{"formula": "Ba3As2P4N8O6", "sg": "P-1", "xc": "r²SCANh", "calculated bandgap [eV]": 5.2}
{"formula": "MgZn4Se2Te3", "sg": "R3m", "case": "uniaxial strain ∥ [1-100]: -1%", "xc": "PBEsol", "E(ε) − E(0) [meV/atom]": 0.507, "applied uniaxial stress (σ > 0 for tension) [GPa]": -0.609}